Computed values

Calculations on Nb on Hf's site in monoclinic HfO2 (P21/c) (charge -1, spin 1, about C1 symmetry, nucleus: O with 2 Hf at 1.99 to 2.07 Å and 1 Nb at 2.13 Å, 2.13 Å from the atom with the most spin) with r2SCAN on HSE06 geometries yield a ¹⁷O C_Q of -1.31 MHz and a spin-up minus spin-down electron count in the atom's Voronoi cell of 0.074 electrons. Calculations on gaseous TaCl4(SMe) (name: tetrachloro(methanethiolato)tantalum) with binary-encounter-Bethe (BEB) theory on Hartree-Fock orbitals with an ωB97M-V threshold (remark: not checked against measurements; Hartree-Fock's electronic state may differ from DFT's) yield a maximum total electron-impact ionization cross section of 21.6 Å² and an electron energy at the ionization cross section maximum of 72 eV. With r2SCAN+rVV10//rev-vdW-DF2, we obtain for the formation of N(CH3)2* and SiF* from SiFN(CH3)2* on (10-11)-oriented hexagonal MoSi2 with a terminating Si layer (remark: not checked against measurements) a surface reaction energy ΔE, each adsorbate in its own cell of 0.05 eV. With r2SCAN, we obtain for a free-standing 1.84 nm thick (110) film of CuAl2 (I4/mcm) (17 atomic layers, both faces Al-terminated and cut 1.35 Å above the next Al layer, with 4.9 N atoms/nm² adsorbed in an ordered layer on the top face, 300 K, current along [001], by projection on atomic spheres) a relative contribution of atomic layer 12 from the top (aluminum) to the ballistic conductance of 2.8 %, a relative contribution of atomic layer 13 from the top (aluminum) to the ballistic conductance of 5.4 %, a relative contribution of atomic layer 14 from the top (aluminum) to the ballistic conductance of 2.4 %, a relative contribution of atomic layer 15 from the top (copper) to the ballistic conductance of 12.9 %, a relative contribution of atomic layer 16 from the top (aluminum) to the ballistic conductance of 2.2 % and a relative contribution of atomic layer 17 from the top (aluminum) to the ballistic conductance of 5.1 %. Calculations on Heusler Ni2ZrGa (Fm-3m) (r2SCAN structure) with r2SCAN (remark: the lattice has imaginary phonons at 295 K in one or more functionals) yield a ⟨v_F⟩ of 3.67 ×10⁵ m/s. With r2SCAN on r2SCAN+rVV10 geometries, we obtain for an O atom (bonded to C, and to Ru of the surface; one of 3 alike) of intact adsorbed tricarbonyl(2,3-dimethylbutadiene)ruthenium on Ru(0001), with a quarter layer of O in hcp hollows (2×2) (coverage 0.99 per nm²) (remark: at best metastable, as a reacted form is lower) an O Bader charge (ground state) of -1.12 e, a QTAIM charge of O in the presence of the core hole, including the hole's charge of -0.74 e, a Bader electrons gained by the adsorbate upon core-hole creation (overestimates the charge transfer) of 0.85 and a range (max − min) of O 1s shifts over like atoms in the initial-state approximation of 0.08 eV. Calculations on an F atom (bonded to C; one of 2 alike) of gaseous difluoromethane (CH2F2) (isolated, in vacuum) with HSE06 ΔSCF on r2SCAN+rVV10 geometries yield a F 1s BE (vs. E_vac, one-point calibration to experiment) of 693.70 eV and a F 1s BE shift (reference: F attached to H in HF vapor) of -0.61 eV. Calculations on the transformation of HBr plus Ga(OH)2(PH2)(H2O) into PH3 plus GaBr(OH)2(H2O) under aqueous conditions (undissociated solutes at 1 mol L⁻¹ in pure water, no explicit solvent molecules) with ωB97M-V/SMD//B3LYP-D4 (remark: checked against only a few measurements) yield a ΔG_rxn at 25 °C of -91.3 kJ/mol and a reaction electronic energy of -91.9 kJ/mol. Calculations on a Si atom (bonded to 3 O and C) of gaseous (3-aminopropyl)triethoxysilane (APTES) (isolated, in vacuum) with r2SCAN on r2SCAN+rVV10 geometries yield a Si Bader charge (ground state) of 3.10 e and a QTAIM charge of Si in the presence of the core hole, including the hole's charge of 2.92 e. With r2SCAN+rVV10, we obtain for a polar o-phase (Pca21) Hf0.5Zr0.5O2 (101) film with 4 layers of metal ions and vacuum on both sides (polarization along the c axis, alternating Hf/Zr layers, OH⁻ added to the positive side and H⁺ to the negative side, 1 of each per 37 Å² surface cell) (remark: not checked against measurements) an average bond distance in metal layer 1 counting from the positively polarised surface of 2.059 angstrom, an average bond distance in metal layer 2 counting from the positively polarised surface of 2.149 angstrom, an average bond distance in metal layer 3 counting from the positively polarised surface of 2.141 angstrom and an average bond distance in metal layer 4 counting from the positively polarised surface of 2.072 angstrom. Calculations on the reaction Al* + F* + CF3COOH(g) → Al(CF3COO)* + HF(g) at a top Al atom (originally bonded to 3 O and 3 F) on fluorinated α-Al2O3(0001) with 15.3×10¹⁴ F/cm² (cell area 1.37 nm²) with r2SCAN+rVV10 (remark: not checked against measurements) yield a reaction energy of the ligand's uptake of 0.84 eV. With transition-state theory on rev-vdW-DF2//r2SCAN+rVV10, we obtain for the reaction HfCl4 → HfCl3* + Cl* at a full inhibitor layer of acetic acid (bound by AcOH + OH* → C2H3O2* + H2O; 3.8 per nm²), less one molecule per cell, on Ru(0001) surface covered by disordered RuO2 with 3.8 OH/nm² (Ru native-oxide model) (1.57 nm² surface unit cell, gas-phase pressure of 10 Pa) (remark: not checked against measurements; its electronic state is in doubt; one patch of a glass that a learned potential made; the reference layer relaxed to a lower form; with estimated vibrations) a lg(k/s⁻¹) for the reaction starting from the adsorbed state, 250 °C of 8.8. With r2SCAN+rVV10, we obtain for P42/nmc-phase ZrO2 whose cation sites are 3.12% Mg and whose O sites are 1.56% vacant, the vacancies compensating the dopant (epitaxially strained to the (111) plane of the polar phase at +3% biaxial strain, in its own lowest-energy orientation, single Zr31MgO63 SQS) (remark: the tetragonal cell is distorted, and is tetragonal only on average) an ECN of Mg of 4.7, an average length of bonds to Mg of 2.036 angstrom, an ECN of Zr of 6.4, an average length of bonds to Zr of 2.145 angstrom, an ECN of O of 3.3 and an average length of bonds to O of 2.143 angstrom. Calculations on isolated Hf atom on defective free-standing ML GaS (one V_S, upper face) (transition state for permeation through the layer) with r2SCAN+rVV10 yield an out-of-plane position relative to the sheet centre plane of -3.69 angstrom, a Bader charge of Hf of 1.31 e, a Hirshfeld-partitioned spin magnetization on Hf of 1.53 μB, a total magnetisation of 2 μB, a minimum Hf–S distance of 2.40 angstrom and a minimum Hf–Ga distance of 3.16 angstrom. With CCSD(T)//ωB97X-D3(BJ), we obtain for the electron-induced heterolytic cleavage SnFBr2 → SnBr2⁺ + F⁻ in the gas phase (remark: not checked against measurements) a thermodynamic threshold (T = 0 K) of 9.16 eV. Calculations on the gas-phase dissociative electron attachment e⁻ + BMe2(NH2) → BMe2⁻ + NH2 with ωB97M-V//ωB97X-D3(BJ) (remark: not checked against measurements) yield a thermodynamic threshold (T = 0 K) of 5.82 eV. Calculations on P21/c Hf0.5Zr0.5O2 co-doped with 6.25% Y and 6.25% Gd on the cation sublattice, charge-compensated by vacancies on 3.12% of O sites (zero pressure, one Hf14Zr14Y2Gd2O62 SQS) with r2SCAN+rVV10 yield an ECN of Y of 6.7, an average length of bonds to Y of 2.278 angstrom, an ECN of Hf of 6.5, an average length of bonds to Hf of 2.120 angstrom, an ECN of Zr of 6.5 and an average length of bonds to Zr of 2.137 angstrom. With RPBE//rev-vdW-DF2, we obtain for CH3CHCHC* → CH2CHCHC* + H* on the Si-terminated NbSi2(10-12) surface (remark: not checked against measurements) a surface reaction energy ΔE, each adsorbate in its own cell of 0.43 eV. Calculations on a surface Si atom (bonded to 4 Ni and Si, and to C of the adsorbate; level with the adsorbate-free surface's top heavy atom; one of 3 alike) beside intact adsorbed benzene on clean NiSi(010) surface (indexed in Pnma with b as the shortest axis) (0.89 nm⁻² coverage) with RPBE ΔSCF on r2SCAN+rVV10 geometries (remark: its lab check passed, but had no case like this; the thin slab distorts; the surface is metastable, as it has a lower form) yield a binding energy of the Si 2p3/2 photoemission line (zero at the Fermi level, calibrated using one measured line) of 99.65 eV and a ΔE_B(Si 2p3/2) relative to the substrate line of -0.03 eV. With r2SCAN+rVV10, we obtain for wurtzite AlN with Ca on 33.3% of the cation sites and V on 16.7% of the cation sites (stress-free, one quasi-random Al24Ca16V8N48 cell) an ECN of N of 2.8 and an average length of bonds to N of 1.891 angstrom. With r2SCAN, we obtain for an O atom (bonded to 2 In and 1 Ga; 3.05 Å from the defect) at an O vacancy holding one H (charge +1; as H on metal; the missing O was bonded to 1 In, 1 Ga and 1 Zn; nearest metals In at 2.1 Å, Zn at 2.4 Å, Ga at 3.3 Å, In at 3.5 Å and Zn at 3.7 Å) in reduced-density amorphous InGaZnO4 (ρ = 5.24 g cm⁻³) (remark: such values missed their lab check; a learned potential made the glass; includes a lasting rearrangement of the glass) a C_Q(¹⁷O) of 5.33 MHz and an electric field gradient asymmetry parameter of 0.36. Calculations on O vacancy near the amorphous Al2O3/amorphous SiO2 interface (interface 1, depth 5.2 Å into a-Al2O3, 4 aluminum neighbors) with TASK (remark: one site in one model; a metastable level in HSE06; the same calculation in HSE06 missed its lab check) yield a thermodynamic charge-state transition energy (0/-1) measured from the valence band top of amorphous Al2O3 of 4.76 eV. With rev-vdW-DF2, we obtain for decomposition of surface-bound SiCl to Cl* and Si* on Si-terminated NiSi2 (111) (remark: this method missed its lab check; the barrier may be too low, as DFT didn't follow the whole path) a forward barrier E_a,fwd, referenced to the adsorbed reactant of 0.34 eV. Calculations on the reaction acac* → CH3C(O)CC(CH3)O* + H* on Al-terminated RuAl(100) (acac: acetylacetonate) with rev-vdW-DF2 (remark: not checked against measurements) yield a surface reaction energy ΔE, each adsorbate in its own cell of -0.01 eV.